Computed values

a Si dangling bond (backed by three Si) with N in place of the Si near the interface of SiO2 on Si(001), 0.8 Å into the Si from interface 2; DFT-HSE06 (remark: one site in one model); M_tot (spin) for charge state -2: 0.00 μB; shortest bond distance from the N atom, to a neighbouring Si, charge state -2: 1.653 Å; atomic charge of N in the intrinsic atomic orbital basis, charge state -2: -1.10 e
Ga on Si's site near the interface of SiO2 on the polar faces of GaN, 5.7 Å into the amorphous SiO2 from interface 2, the N face, (000-1), of GaN against SiO2, at a site bonded to 4 O; DFT-HSE06 (remark: one site in one model); M_tot (spin) for charge state -1: 0.00 μB; shortest bond distance from the Ga atom, to a neighbouring O, charge state -1: 1.805 Å; atomic charge of Ga in the intrinsic atomic orbital basis, charge state -1: 1.23 e
silicon vacancy near the interface between SiO₂ and Si₀.₇₅Ge₀.₂₅(110) strained to the Si lattice, 2.9 Å into Si₀.₇₅Ge₀.₂₅ from interface 1, local environment 2 Ge + 2 Si; DFT-HSE06 (remark: one site in one model; its rebonding leaves an atom further out short of a bond); M_tot (spin) for charge state 0: 0.00 μB; smallest Ge-Ge interatomic distance across the vacant site (charge state 0): 3.50 Å
H interstitial defect near the HfO₂–GaN(0001) interface, z = 0.1 Å into the GaN from interface 2, GaN N face (000-1) against HfO₂, coordination 1 N (q = +1) and 2 Hf (q = -1); DFT-HSE06 (remark: one site in one model; the H stays a proton, with its electrons on the stack's own atoms); M_tot (spin) for charge state 0: 1 μB; shortest bond distance from the H atom, to a neighbouring N, charge state 0: 1.025 Å; atomic charge of H in the intrinsic atomic orbital basis, charge state 0: 0.27 e; Hirshfeld spin moment of the Hf atom carrying the most spin, charge state 0: 0.33 μB
Si-site vacancy in the interface region of SiO₂ on a 4H-SiC(11-20) substrate, site coordinated to 4 C in the 4H-SiC layer, at a distance of 5.3 Å from interface 1; DFT-HSE06 (remark: one site in one model); M_tot (spin) for charge state -1: 3 μB; smallest C-C interatomic distance across the vacant site (charge state -1): 3.31 Å; Hirshfeld spin moment of the C atom carrying the most spin, charge state -1: 0.49 μB
O-deficient site (V_O) with 2 H added, close to the a-La₂O₃/a-SiO₂ interface, at a depth of 6.0 Å in amorphous SiO₂ from interface 1; DFT-HSE06 (remark: one site in one model); M_tot (spin) for charge state 0: 0.00 μB
O-deficient site (V_O) with added F close to the a-HfO₂/a-SiO₂ interface, at a depth of 1.5 Å in amorphous SiO₂ from interface 1; DFT-HSE06 (remark: one site in one model); M_tot (spin) for charge state -1: 0.00 μB; shortest bond distance from the F atom, to a neighbouring Si, charge state -1: 1.610 Å; atomic charge of F in the intrinsic atomic orbital basis, charge state -1: -0.50 e
interstitial germanium near the interface of a HfO₂/SiO₂ stack on Si₀.₇₅Ge₀.₂₅(001) strained to the Si lattice, 0.3 Å into the Si0.75Ge0.25 from interface 4, the lower (001) face of Si0.75Ge0.25 against SiO2, bonded to 3 Ge + 2 Si at charge +2, bonded to 1 Ge + 1 H + 1 Si at charge -1; DFT-HSE06 (remark: one site in one model; the defect moves or rebonds away from this site); M_tot (spin) for charge state -1: 1 μB; shortest bond distance from the Ge atom, to a neighbouring H, charge state -1: 1.672 Å; atomic charge of Ge in the intrinsic atomic orbital basis, charge state -1: 0.04 e; Hirshfeld spin moment of the Ge atom carrying the most spin, charge state -1: 0.25 μB
isolated B atom on free-standing pristine single-layer 1H-MoS₂, at the landing position; rev-vdW-DF2 on r2SCAN+rVV10 geometries (remark: bonds of the sheet break open); total spin moment Ms: 1 μB
N substituting for O, with H added, near the a-HfO₂/a-In₂O₃ interface, at a depth of 2.3 Å in amorphous In₂O₃ from interface 1; DFT-HSE06 (remark: one site in one model); M_tot (spin) for charge state +2: 0.00 μB
Nb on W's site beside C on S's site in free-standing monolayer 2H-WS2; DFT-HSE06 (remark: such sites, shapes and spins missed their lab check); total spin magnetisation (q = +1): 0.0 μB; Nb–C bond length to the nearest neighbor (q = +1): 2.19 Å; Bader charge on Nb (q = +1): 1.76 e; C–W bond length to the nearest neighbor (q = +1): 1.96 Å; Bader charge on C (q = +1): -1.01 e; total spin magnetisation (q = 0): 1 μB
vacant O site near the junction of SiO₂ with the (001) surface of Ge, at a depth of 0.7 Å in amorphous SiO₂ from interface 2, with 1 Ge and 1 Si nearest neighbors; DFT-HSE06 (remark: one site in one model); M_tot (spin) for charge state 0: 0.00 μB; shortest interatomic distance across the vacant site, Si-Ge, for charge state q = 0: 2.48 Å
Sn on Ga's site with added H near the interface of amorphous SiO2 on β-Ga2O3(-201), β-Ga₂O₃, d = 2.6 Å from interface 1; DFT-HSE06 (remark: one site in one model; its depth differs with its charge); M_tot (spin) for charge state +1: 1 μB; Hirshfeld spin moment of the Ga atom carrying the most spin, charge state +1: 0.53 μB
interstitial Zn in a-Si:H with 10 at.% H, charge state 0, averaged over cells; DFT-r2SCAN (remark: a learned potential made the glass; a saddle is unconfirmed); saddle-point net spin moment for migration: 0.0 μB; dNN(Zn) at the migration transition state: 2.35 Å; glass strain energy at the top of the migration barrier: 1.95 eV
As dangling bond (backed by one As, one Ga and one In) with added OH near the interface of Al₂O₃ on As-terminated In₀.₅Ga₀.₅As(001), interface 2: In₀.₅Ga₀.₅As(001)/Al₂O₃, lower In₀.₅Ga₀.₅As face, As termination, 1.3 Å into In₀.₅Ga₀.₅As; DFT-HSE06 (remark: one site in one model; the passivant also bonds to other atoms); M_tot (spin) for charge state 0: 0.00 μB
isolated Cl atom on free-standing pristine single-layer 1H-WSe₂, at the landing position; rev-vdW-DF2 on r2SCAN+rVV10 geometries; total spin moment Ms: 1 μB